Simulation summary

fergusonite YTaO4 (space group C2/c), Cd-for-Ta substitution, site fraction 1/4 by DFT (r2SCAN) -> lattice constant a 7.053 Å, lattice constant b 11.04 Å, lattice constant c 5.180 Å, mean distance from the doped site to its 4 nearest neighbours 2.165 Å, change in volume per atom 2.946 %
Ga4BAs5 (space group I-4), Bi-for-As substitution (next to 4 Ga), site fraction 1/15 by DFT (r2SCAN) -> lattice constant a 8.726 Å, lattice constant c 5.543 Å, mean distance from the doped site to its 4 nearest neighbours 2.625 Å, change in volume per atom 2.263 %
Cu2ZnGaTe4 (space group I-42m) by DFT (r2SCAN) -> lattice constant a 5.955 Å, lattice constant c 12.16 Å
Ca2Ir4ZnGa3 (space group P-4m2) by DFT (r2SCAN) -> lattice constant a 4.180 Å, lattice constant c 10.31 Å